| formula | system | method | remark | result |
|---|---|---|---|---|
| In-Ga-Zn oxide (amorphous, 3:2:1 metal atomic ratio) | Ga atom (bonded to 5 O at 1.88 to 1.99 Å), sample 4, generated by quenching, no defect introduced | r2SCAN | such values missed their lab check; a learned potential made the glass | ⁷¹Ga NMR quadrupolar coupling parameter C_Q 24.6 MHz; EFG tensor asymmetry 0.04 |
| clean CoSi2(111) surface with Si–Co–Si trilayer termination | C atom (bonded to 3 H and C; one of 3 alike) of intact adsorbed tBuOH, coverage 0.91 × 10¹⁴ cm⁻² | r2SCAN+rVV10 | - | bonded C–H distance 1.09 Å; C–C bond length 1.51 Å; perpendicular height above the outermost heavy atom of the adsorbate-free substrate 3.3 Å |